Simulation summary

LaThSbTe [R3m, rhombohedral], spin-orbit: if heavy by the Boltzmann equation for a metal (r2SCAN, scaled by Ziman's formula, with PBEsol's spin-orbit correction) => ρ<sub>ph</sub>(77 K) from Ziman's formula (r2SCAN, with any SOC correction) 7.38 μΩ·cm
PbIn8O8 [Fm-3m], (210) surface by PBEsol => WF 4.49 eV
BaTeO<sub>3</sub> [R3c, rhombohedral] by TASK => theoretical difference between the minimum direct gap and the fundamental gap with the TASK functional 0.00 eV
KAl<sub>3</sub>SnP<sub>4</sub> [R3m, rhombohedral], (11-26)-oriented surface by r2SCAN+rVV10 (remark: may be polar) => γ<sub>surf</sub> 1.06 J/m2
HfTiOs<sub>2</sub> [Fm-3m, cubic], spin-orbit: if heavy by the Boltzmann equation for a metal (on r2SCAN's electron-phonon coupling, with PBEsol's spin-orbit correction) => phonon contribution to the electrical resistivity at 300 K at the r2SCAN level, with any spin-orbit coupling (SOC) correction included 7.40 μΩ·cm, phonon-limited resistivity at 300 K along the most conductive direction (r2SCAN, with any spin-orbit correction) 7.40 μΩ·cm, ratio of worst-direction to best-direction resistivity in r2SCAN, after any SOC correction 1.00, conduction-electron mean free path at 300 K calculated with r2SCAN plus any correction for spin-orbit interaction 69.8 nm, τ<sub>Drude</sub> (300 K, r2SCAN, SOC-corrected where applicable) 79.1 fs, r2SCAN resistivity of a square wire of width 8 nm at 300 K, including any spin-orbit correction 48.8 μΩ·cm
Sr3Ir [Cmcm], (010) surface by r2SCAN+rVV10 => WF 2.88 eV
Ca<sub>4</sub>HfN<sub>4</sub> [Cmcm, orthorhombic] by r2SCAN => heat of formation -1.19 eV per atom
Sc<sub>5</sub>SiS<sub>4</sub> [I4/m, tetragonal] by r2SCAN => theoretical E<sub>g</sub> 0.00 eV
CsHgGaTe3 [C2/c], temperature: 300 by Boltzmann equation in PET-MAD, on a structure that the potential relaxed and DFT didn't => fractional contribution of the wave-like channel to κ<sub>ph</sub> at T = 300 K from the BTE using a machine-learning potential (MLP) 30.44 %, four-phonon scattering rate normalized to the total rate for heat-carrying phonons at 300 K (BTE with MLP force constants) 12.8 %, phonon mean-free-path at a normalised accumulated thermal conductivity of 0.5 at 300 K (Peierls–Boltzmann equation, ML interatomic potential) 19.2 nm, κ<sub>L</sub> along a at 300 K (MLIP, BTE) 0.42 W m-1 K-1, κ<sub>L</sub> along b at 300 K (BTE, MLIP) 0.42 W m-1 K-1, c-axis lattice thermal conductivity at 300 K from the Boltzmann transport equation with a machine-learned potential 0.23 W m-1 K-1
W<sub>4</sub>FeB<sub>4</sub> [Immm, orthorhombic] by Meep, on r2SCAN => dense L/S contrast of the mask 94.9 %, reticle-induced offset in best focus between two pitches 5.8 nm
ReGaGe [I4mm, tetragonal] by r2SCAN => B<sub>0</sub> 204 GPa
LuGa(BO3)2 [R-3] by r2SCANh => theoretical minimum vertical gap between the valence and conduction bands 6.92 eV, density ρ 6.14 g cm⁻³, energy relative to the most stable decomposition products 6 meV atom⁻¹
In<sub>3</sub>TeS<sub>2</sub>Cl<sub>3</sub> [Cmc2<sub>1</sub>, orthorhombic] by r2SCAN+rVV10 => volume per atom 28.1 Å^3/atom
GeSb<sub>2</sub>PTeI<sub>3</sub> [R3m, rhombohedral], (0001)-oriented surface by r2SCAN+rVV10 => γ<sub>surf</sub> 0.14 J/m2
ZnGa2SnAs4 [I-42m] by HSE06+D3 => heat of formation -0.31 eV per atom
Li<sub>2</sub>ZnAl<sub>2</sub>(CN<sub>2</sub>)<sub>5</sub> [C222<sub>1</sub>, orthorhombic] by B3LYP => theoretical E<sub>g</sub> 4.08 eV
SnSb<sub>4</sub> [R-3m, rhombohedral], no spin by r2SCAN+rVV10 => heat of formation 0.02 eV per atom
Zr<sub>2</sub>MoN<sub>2</sub> [I4/mmm, tetragonal] by PBEsol => shear modulus 149 GPa, elastic modulus (E) 377 GPa
Os<sub>2</sub>TiAl [Fm-3m, cubic], (331)-oriented surface by PBEsol => γ<sub>surf</sub> 3.11 J/m2
HgGe5Si2SbAs [P3m1] by r2SCAN with the gap of HSE06, with independent particles => film k at 365 nm 2.05, optical constant n of the film at a wavelength of 365 nm 4.10
V<sub>2</sub>IrC [R-3m, rhombohedral] by r2SCAN => heat of formation -0.60 eV per atom
Sc6Ti2O13 [Amm2] by LDA => volume per atom 12.2 Å^3/atom
Li<sub>4</sub>Al<sub>3</sub>NbO<sub>8</sub> [P6<sub>3</sub>/mmc, hexagonal] by r2SCAN => density ρ 4.05 g cm⁻³, energy relative to the most stable decomposition products 20 meV atom⁻¹, cohesive energy per atom 5.75 eV per atom
BaSr<sub>3</sub>Sc<sub>2</sub>Ga<sub>2</sub>O<sub>10</sub> [P2<sub>1</sub>, monoclinic] by r2SCAN => B<sub>0</sub> 119 GPa
Mo<sub>2</sub>Tc [P-3m1, trigonal], (21-32)-oriented surface by r2SCAN+rVV10 => WF 4.33 eV
MgIn<sub>2</sub>SnO<sub>6</sub> [Ibca, orthorhombic], temperature: 300, bands: hse06, carriers: electrons, doping: 19 by phonons at Γ and the response to a field (r2SCAN) => static relative permittivity supplied to AMSET 10.0, effective polar phonon energy 69 meV
Ti<sub>4</sub>NbN<sub>4</sub> [P3m1, trigonal] by r2SCAN => spread of the SC gap Δ(k) over the FS (r2SCAN, incl. any SOC correction) 41 %, clean-limit London penetration depth (r2SCAN, with any spin-orbit correction) 55 nm, r2SCAN superconducting coherence length in the clean limit, including any spin-orbit correction 43 nm, λ × mean-squared phonon energy from r2SCAN (SOC correction included, if any) 1107 meV², electron-phonon-coupling-weighted log-average phonon energy 32.1 meV
Zn<sub>2</sub>Ni<sub>3</sub>O<sub>8</sub> [P4<sub>3</sub>32, cubic], (100)-oriented surface, no spin by r2SCAN+U (remark: may be polar) => γ<sub>surf</sub> 1.49 J/m2
Mg<sub>5</sub>Al<sub>6</sub>O<sub>14</sub> [P2/m, monoclinic] by HSE06 => theoretical E<sub>g</sub> 6.49 eV
Mn5SiO12 [Cmmm] by r2SCAN+U => density ρ 5.08 g cm⁻³
wurtzite BeTe [P63mc] by MPB, on r2SCAN with the gap of HSE06 => lower wavelength bound of a waveguide's anomalous-dispersion regime 603 nm
Pt7I8Br6 [Cmce] by HSE06 => theoretical minimum vertical gap between the valence and conduction bands 0.56 eV, theoretical fundamental gap including spin–orbit effects 0.54 eV